First-principles data

| Formula | Symmetry | Method | Result |
|---|---|---|---|
| tetragonal AlMo8Ni3Rh4 | No. 139 | PET-OMat-S (machine-learned potential) | transverse speed of sound in a polycrystal 3.137 km/s; elastic Debye temperature 430.9 K |
| hexagonal In2PtY6 | No. 189 | v2-sregTM | density of states within about 0.4 eV of the Fermi level 1.349 states/eV per atom |